- CoMnSe₂ in P4̄m2: r2SCAN ρ 4.91 g/cm3, energy relative to the most stable decomposition products 15 meV atom⁻¹
- Ru₃RhSi₄ in Im3̄m: r2SCAN ρ 8.60 g/cm3, energy relative to the most stable decomposition products 115 meV atom⁻¹, cohesive energy of the solid 5.97 eV/atom, density of states at the Fermi level 0.42 per eV per atom
- half-Heusler YNiBi in F4̄3m: r2SCAN ρ 8.83 g/cm3, energy relative to the most stable decomposition products -3 meV atom⁻¹, cohesive energy of the solid 4.44 eV/atom
- terbium chromate(V) in I4₁/amd: r2SCAN+rVV10 ρ 5.78 g/cm3, energy relative to the most stable decomposition products 8 meV atom⁻¹
- barium disilicide in P6₃/mmc: r2SCAN ρ 4.24 g/cm3, cohesive energy of the solid 4.22 eV/atom, density of states at the Fermi level 0.264 per eV per atom; vs experiment: BaSi2 (orthorhombic BaSi2 type, Pnma): density = 3.54 g/cm³
- Ba3Al2Si3 in Cmcm: vdW-DF3-opt2 ρ 4.21 g/cm3, energy relative to the most stable decomposition products 38 meV atom⁻¹, density of states at the Fermi level 0.32 per eV per atom
- In2Ga2GeSiAs4 in Imm2: r2SCAN+rVV10 ρ 5.27 g/cm3, energy relative to the most stable decomposition products 51 meV atom⁻¹, cohesive energy of the solid 3.52 eV/atom
- In2Se3 in Pc: r2SCAN ρ 5.66 g/cm3, energy relative to the most stable decomposition products 19 meV atom⁻¹, cohesive energy of the solid 3.15 eV/atom; vs experiment: In2Se3 (P63/mmc): density = 5.67 g/cm³; In2Se3 (phase not stated): cohesive energy = 3.05 eV per atom (heats of formation)
- NaZn₂AlTe₄ in I4̄2m: r2SCAN+rVV10 ρ 4.63 g/cm3, energy relative to the most stable decomposition products 57 meV atom⁻¹, cohesive energy of the solid 2.88 eV/atom
- Tb4YN3 in R-3m: r2SCAN ρ 8.11 g/cm3, density of states at the Fermi level 0.217 per eV per atom
- MnAu in P4/mmm: r2SCAN ρ 12.69 g/cm3, energy relative to the most stable decomposition products -12 meV atom⁻¹, cohesive energy of the solid 3.66 eV/atom, density of states at the Fermi level 0.34 per eV per atom
- Ni₂AsSe in P6̄m2: r2SCAN ρ 7.67 g/cm3, energy relative to the most stable decomposition products 64 meV atom⁻¹, cohesive energy of the solid 3.94 eV/atom, density of states at the Fermi level 0.64 per eV per atom
- RhPd₂Sn₄ in R3̄m: r2SCAN ρ 8.99 g/cm3, energy relative to the most stable decomposition products 61 meV atom⁻¹, cohesive energy of the solid 4.21 eV/atom, density of states at the Fermi level 0.34 per eV per atom
- KNaTlBi in F4̄3m: r2SCAN+rVV10 ρ 6.31 g/cm3, energy relative to the most stable decomposition products 59 meV atom⁻¹, cohesive energy of the solid 2.07 eV/atom
- SnTe in Pnma: r2SCAN+rVV10 ρ 6.35 g/cm3, energy relative to the most stable decomposition products 13 meV atom⁻¹, cohesive energy of the solid 3.26 eV/atom; vs experiment: SnTe (Fm-3m): cohesive energy = 568 kJ/mol (heats of formation); SnTe (cubic, Fm-3m): density = 6.45 g/cm³
- CsNaSn₂Sb₂ in P3m1: r2SCAN+rVV10 ρ 4.93 g/cm3, energy relative to the most stable decomposition products 9 meV atom⁻¹, cohesive energy of the solid 2.78 eV/atom